Calculated properties

According to HSEsol, substitutional Au on the Ru site (next to 4 Al, 1 Pt, 5 Ru and 4 Ti) in Al3Pt2Ru2Ti (space group P4mm) (1 in every 8 substituted) (remark: doubtful: the cell isn't fully relaxed) has an average DOS within approximately ±0.4 eV of the Fermi level of 0.235 states/eV per atom.
At the PBEsol level, a neutral vacant Ba site in BaMg4Pd (space group Pmma) (24-atom simulation cell) shows an average DOS within approximately ±0.4 eV of the Fermi level of 0.576 states/eV per atom.
According to MS-PBEl, InPdSr (space group P31m) has an average DOS within approximately ±0.4 eV of the Fermi level of 0.535 states/eV per atom.
At the PBEsol level, substitutional Re on the Mn site in quadruple perovskite CaCu3Mn4O12 (space group Im-3) (1 in every 8 substituted) (remark: doubtful: the moment doesn't fit the electron count, so bands are partly filled on this k-mesh) shows an average DOS within approximately ±0.4 eV of the Fermi level of 0.284 states/eV per atom, a spin polarization P close to the Fermi level of 22.22 %, a total spin moment per cell of 16.77 μ_B and a maximum local spin moment of 2.357 μ_B.
According to HSE06, ordered W0.5Mo4.5Ge3 (space group C2) has an average DOS within approximately ±0.4 eV of the Fermi level of 0.502 states/eV per atom.
At the PBEsol level, a neutral vacant Cu site in AgCu2I4 (space group P-42m) (28-atom simulation cell) shows an average DOS within approximately ±0.4 eV of the Fermi level of 0.817 states/eV per atom.
According to rMS-RPBEl, Hf2InN (space group R-3m) has an average DOS within approximately ±0.4 eV of the Fermi level of 0.370 states/eV per atom.
At the mBEEF level, LaY2AlC (space group P2/m) shows an average DOS within approximately ±0.4 eV of the Fermi level of 0.426 states/eV per atom.
According to BEEF-vdW, substitutional W on the Ti site (4-fold site) in C4NTi8 (space group R-3m) (1 in every 16 substituted) has an average DOS within approximately ±0.4 eV of the Fermi level of 0.477 states/eV per atom.
At the LDA level, technetium tribromide (TcBr3) (space group Pmmn) shows an average DOS within approximately ±0.4 eV of the Fermi level of 0.923 states/eV per atom.
At the mTASK level, 6R-tantalum diselenide (space group R3m) shows an average DOS within approximately ±0.4 eV of the Fermi level of 0.494 states/eV per atom.
According to r²SCAN+SOC, a neutral C interstitial in Y8Ge5Te (space group I-4) (28-atom cell) has an average DOS within approximately ±0.4 eV of the Fermi level of 0.478 states/eV per atom.
At the r2SCAN level, substitutional Ca on the Mg site in MgTiZn6 (space group P4/mmm) (1 in every 4 substituted) shows an average DOS within approximately ±0.4 eV of the Fermi level of 0.560 states/eV per atom.
According to HISS, substitutional Si on the Ge site in Ge3Ni5 (space group P6_3/mcm) (1 in every 12 substituted) has an average DOS within approximately ±0.4 eV of the Fermi level of 0.227 states/eV per atom.
At the HSE12 level, substitutional Ir on the Ti site in L12 Pt3Ti (1 in every 8 substituted) (remark: doubtful) shows an average DOS within approximately ±0.4 eV of the Fermi level of 0.339 states/eV per atom.
According to r2SCAN, SrAgCuSi2 (space group I-4m2) has an average DOS within approximately ±0.4 eV of the Fermi level of 0.308 states/eV per atom.